anatase (titanium(IV) oxide), Ni-for-Ti substitution (Ni_Ti), charge +1, spin 1/2, about Cs symmetry, nucleus: Ti with 6 O at 1.81 to 2.17 Å, 2.17 Å from the atom with the most spin by HSE06 (remark: hardly checked against measurements for such a metal; a lower, rearranged state exists) → isotropic ⁴⁷Ti hyperfine coupling a 2.24 MHz, axial ⁴⁷Ti hyperfine coupling b (A∥ = a + 2b) 0.15 MHz
hexagonal lanthanum sesquioxide (P-3m1), F–Y complex (F_O–Y_La), net charge +1, on the oxygen lattice site with 6 O–La bonds of 2.73 Å by r²SCAN → Bader charge of O (one atom 5.5 Å from the defect's centre) -1.36 e
monoclinic hafnium(IV) oxide (P2_1/c), interstitial Fe atom (Fe_i), minimum-energy configuration at every charge state by r²SCAN (remark: not checked against measurements) → relaxation volume (charge +2, Fermi level at the valence band top) 6.3 Å³, relaxation volume (charge +2, Fermi level at the conduction band bottom) 8.1 Å³
gaseous Ti(NMe2)3(SMe), name: tris(dimethylamido)(methanethiolato)titanium by binary-encounter-Bethe (BEB) theory on G0W0 levels//ωB97X-D3(BJ) (remark: not checked against measurements) → peak total electron-impact ionization cross section 38.5 Å², electron energy at the peak of the ionization cross section 70 eV